According to transition-state theory on optB88-vdW//r2SCAN+rVV10, MoCl5 adsorbed on a full inhibitor layer of acetone (bound by acetone → C3H5O* + ½ H2; 4.6 per nm²), less one molecule per cell, on bare Mo(110) surface (1.54 nm² cell) (remark: not checked against measurements; the inhibitors move aside, over an unknown barrier; with estimated vibrations) has an activation energy for molecular desorption from the Arrhenius equation at 400 °C of 4.28 eV, a decadic logarithm of the molecular desorption rate constant in s⁻¹ at 250 °C of -23.2, a decadic logarithm of the molecular desorption rate constant in s⁻¹ at 400 °C of -14.0 and a decadic logarithm of the molecular desorption rate constant in s⁻¹ at 550 °C of -8.2.
According to transition-state theory on rev-vdW-DF2//r2SCAN+rVV10, the reaction Si-H* + Hacac → Si-acac* + H2 (Hacac = acetylacetone (enol)) on Si(100)-(2×1) with two H per dimer, one on each dimer atom (1.18 nm² cell, gas at 10 Pa) (remark: this method missed its lab check on sticking probabilities; a higher saddle may lie on the way) has an Arrhenius activation energy Ea with the adsorbed state as initial state, T = 250 °C of 1.15 eV, a log10 of the forward rate constant from the adsorbed state (s⁻¹) at 250 °C of 1.3, a decadic logarithm of the reverse reaction rate constant, k in s⁻¹, at 250 °C of -2.8 and a log10 of the fraction of impinging molecules that react at 250 °C of -13.3.
At the binary-encounter-Bethe (BEB) theory on Hartree-Fock orbitals with an ωB97M-V threshold level, gaseous GaH2(OEt) (name: ethoxodihydridogallium) (remark: not checked against measurements) shows a 12 eV total electron ionisation (EI) cross-section of 0.411 Å², a 15 eV total electron ionisation (EI) cross-section of 1.38 Å², a 20 eV total electron ionisation (EI) cross-section of 3.67 Å², a 30 eV total electron ionisation (EI) cross-section of 7.06 Å², a 50 eV total electron ionisation (EI) cross-section of 10.0 Å² and a 70 eV total electron ionisation (EI) cross-section of 10.8 Å².
According to detailed balance with unit sticking on optB88-vdW//rev-vdW-DF2, SiClF3 on the Si-terminated (10-12) surface of TaSi2 (remark: the same calculation in rev-vdW-DF2 missed its lab check on binding energies) has a log10 k_des(200 °C) in s⁻¹ of 12.3, a log10 k_des(300 °C) in s⁻¹ of 12.8 and a log10 k_des(400 °C) in s⁻¹ of 13.1.
According to CCSD(T)//ωB97X-D3(BJ), gaseous Si(NSi2H6) (name: (disilylamido)silicon) (remark: not checked against measurements) has an IE_v of 6.71 eV, an adiabatic ionization energy of 6.32 eV, an electron affinity (vertical) of 0.58 eV, an AEA of 0.91 eV and an anion vertical electron detachment energy (VEDE) of 1.18 eV.
According to optB88-vdW//rev-vdW-DF2, the reaction Ru(C6H6)* + O* → Ru(cyclo[CCHCHCHCHCH])* + OH* on Ru(0001) (remark: this method puts whole depositions too far uphill) has a reaction energy E_rxn, non-interacting separate adsorbates of 0.70 eV.
At the r2SCAN+rVV10//rev-vdW-DF2 level, atomic Mo adsorbed on Mo/Si-terminated tetragonal MoSi2(110) (remark: the same calculation in rev-vdW-DF2 missed its lab check) shows a formation energy relative to the Mo bulk phase of 2.04 eV.
According to DFT (r2SCAN), an O atom (bonded to 3 Ga and 1 Zn; 3.21 Å from the defect) at an O vacancy holding two H (charge +2; as one H on metal and a hydroxyl; the missing O was bonded to 1 In and 2 Ga; nearest metals Ga at 1.6 Å, Ga at 2.0 Å, In at 2.6 Å, Ga at 3.2 Å and Ga at 3.3 Å) in amorphous In-Ga-Zn oxide (In:Ga:Zn = 1:4:1) (remark: such values missed their lab check; a learned potential made the glass) has an oxygen-17 quadrupolar coupling C_Q of 0.68 MHz and an asymmetry ηQ of the quadrupole coupling tensor of 0.67.
At the PBE0-D3(BJ)/SMD//B3LYP-D4 with no outer waters level, the aqueous conversion of [Ti(C6H5O7)(OH)3]²⁻ (distorted octahedral, singlet, ligand bound by 1 alcohol O and 2 carboxyl O, protonated at carboxyl O) to [Ti(C6H5O7)(OH)3]²⁻ (octahedral, singlet, ligand bound by 1 alcohol OH and 2 carboxyl O, protonated at coordinated alcohol O) (ligand, in any protonation state: citrate) (remark: not checked against measurements) shows a standard Gibbs free energy change at 25 °C of 3.3 kJ mol⁻¹.
At the DFT (r2SCAN) level, O vacancy in a-InGaZnO4 (quench rate 270 K/ps) (Fermi level at the conduction band minimum, against ½O2) (remark: a learned potential made the glass; not checked against measurements; some of its traps are shallow in r2SCAN, and may ionise in a larger cell) shows a standard deviation of the defect formation energy across sites (q = 0) of 0.43 eV.
At the ωB97M-V/C-PCM//B3LYP-D4 with no outer waters level, the formation of [Ga(HS)(H2O)5]²⁺ from [Ga(H2O)6]³⁺ and HS⁻ in aqueous solution with release of H2O (ligand, in any protonation state: sulfide) (remark: the same calculation in ωB97M-V/SMD missed its lab check) shows a base-10 logarithm of the binding constant K at 25 °C of 20.9.
At the DD-PBE0 level, chlorine substituting for oxygen in amorphous indium gallium zinc oxide (In:Ga:Zn = 4:2:3) (at an O site originally bonded to Ga at 1.89 Å, Ga at 1.92 Å, In at 2.29 Å, In at 2.30 Å, Fermi level at the conduction band minimum, against ½Cl2 and ½O2) (remark: a learned potential made the glass; not checked against measurements; one site in one model) shows a formation energy in charge state +1 of 2.68 eV.